Calculated properties

| crystal | symmetry | case | theory | remark | result |
|---|---|---|---|---|---|
| amorphous SiOCN with 11 at.% H (Si40O40N18C10H14 model) | - | reaction Si-O + CH3OH → Si-OCH3 + H-O of one molecule with one Si-O bond, one representative site, d(Si–O) = 1.62 Å, ∠Si–O–Si = 130°, attacked Si bound to 2 O + 2 N, leaving O to 2 Si | rev-vdW-DF2 on r²SCAN+rVV10 geometries | the same calculation in r2SCAN+rVV10 missed its lab check on reaction energies; the glass is a bond-switching model | reaction energy (from the free gas and the empty glass, negative if favourable) 1.23 eV |
| chlorine-passivated Si0.5Ge0.5(100)-2×1 surface (one Cl on each dimer atom) | - | surface Si atom (bonded to Cl and Ge, and to 2 O of the adsorbate; 1.2 Å below the adsorbate-free surface's top heavy atom) beside reacted O3 (split into 2 × O (on Si) and O (on Ge and Si)), areal coverage of 0.82 per square nanometer | r²SCAN on r²SCAN+rVV10 geometries | one random arrangement of the alloy; other products may be lower | Bader charge of Si (ground state) 2.53 e; Bader charge of Si (with the core hole, counting its charge) 2.19 e |
| rutile TiO2 with 4 interstitial H and 1 Ti vacancy in 16 formula units | - | most stable configuration found, cell and ions fully relaxed, P1 symmetry, ideal rutile axes (a ≤ b) | r²SCAN+rVV10 | not checked against measurements; the rutile cell can't hold a distortion that may lower it; undoped rutile TiO2 comes out much too soft; includes local shifts around the defects | mean polar displacement of Ti along a 0.034 Å; mean polar displacement of Ti along b 0.015 Å; mean polar displacement of Ti along c 0.024 Å |
| the reaction BH2N(C(CH3)(NCH3))(CH3)* → BHN(C(CH3)(NCH3))(CH3)* + H* on Ru(0001) | - | - | optB88-vdW//rev-vdW-DF2 | the same calculation in rev-vdW-DF2 missed its lab check; a lower, chelated state may have been missed | activation barrier from the adsorbed reactant 0.18 eV |
| initially clean Rh(100) after adsorption of 0.9 H atoms per nm² | - | in-plane supercell area: 1.15 nm2 | r²SCAN+rVV10 | its electronic state is in doubt | number of broken back bonds in the cell 0 |
| [Mo(C6H6O7)(OH)2(H2O)] in water | - | distorted octahedral, triplet, ligand bound by 1 alcohol OH and 2 carboxyl O, protonated at carboxyl O and coordinated alcohol O; ligand, in any protonation state: citrate | B3LYP-D4/C-PCM with no outer waters | - | bond length from Mo to the ligand's carboxyl O 2.049 Å; bond length from Mo to the ligand's alcohol OH 2.248 Å; shortest bond length from Mo to hydroxide 1.898 Å; longest bond length from Mo to hydroxide 1.910 Å; bond length from Mo to water 2.177 Å |
| In/Nb-substituted CaTiO3 in the perovskite structure (1 Ti-site In and 1 Ti-site Nb per 8 f.u.) | - | stress-free P1 cell, most stable ordering found, pseudocubic frame with a ≤ b ≤ c | LDA | the same calculation in PBEsol on the r2SCAN+rVV10 structure missed its lab check | optical permittivity along a 5.81; optical permittivity along b 5.81; optical permittivity along c 5.77 |
| N on C's site near the interface of nitrided SiO2 on the polar faces of 4H-SiC | - | 1.4 Å from interface 1 into the 4H-SiC, Si-face (0001) 4H-SiC in contact with nitrided SiO2 | HSE06 | one site in one model; one charge is only metastable; this method missed its lab check | transition level above valence band of 4H-SiC (+1/0) 3.39 eV |
| the gas-phase protolysis BH2Br + H2 → BH3 + HBr | - | - | transition-state theory with Eckart tunneling on CCSD(T)//ωB97X-D3(BJ) | the same calculation in ωB97M-V missed its lab check on rates; its basis overbinds saddles with such heavy atoms, so the barrier is probably too low | log10 of the rate constant in cm³ molecule⁻¹ s⁻¹ (100 °C, high-pressure limit) -26.0; log10 of the rate constant in cm³ molecule⁻¹ s⁻¹ (200 °C, high-pressure limit) -23.0; log10 of the rate constant in cm³ molecule⁻¹ s⁻¹ (300 °C, high-pressure limit) -21.0; log10 of the rate constant in cm³ molecule⁻¹ s⁻¹ (400 °C, high-pressure limit) -19.6 |
| wurtzite AlN | P63mc | Be on Al's site next to a vacancy of N, charge -1, spin 1/2, about Cs symmetry, nucleus: Al with 4 N at 1.86 to 1.91 Å, 5.86 Å from the atom with the most spin, mean of 2 alike | DD-PBE0 on HSE06 geometries | the isotropic part lacks core polarization | isotropic ²⁷Al hyperfine coupling a 16.1 MHz; axial ²⁷Al hyperfine coupling b (A∥ = a + 2b) 1.41 MHz |
| a shorted capacitor of polar (Pca21) Hf0.5Zr0.5O2 (111) between Rh(111) electrodes | - | 6 cation planes thick, ordered alloy, fcc Rh strained to fit the film, abrupt single-domain model, polarization counted from cubic fluorite, with 1/2 H added for each outermost cation at its top interface, at the bottom electrode | PBEsol on r²SCAN+rVV10 geometries | the same calculation in r2SCAN+rVV10 missed its lab check; includes any change in the interface's bonding | change in the electron barrier on polarization switching (pointing away from the electrode minus toward it) -0.11 eV |
| amorphous Al2O3 film on amorphous In3GaZn2O8 | - | Al atom (bonded to 5 O at 1.79 to 1.94 Å; 2.3 Å from the defect's centre; 5.5 Å into the amorphous Al2O3 from the other interface) at an O vacancy (charge 0; 4.2 Å into the amorphous Al2O3 from the interface) in a stack | r²SCAN ΔSCF on HSE06 geometries | atoms' shifts narrowly missed their lab check; one small model of the interface; the frozen core made Al's shifts 12% off in test molecules | core-level Al 2p binding-energy shift (relative to the mean line inside the amorphous Al2O3 without the defect) -0.02 eV |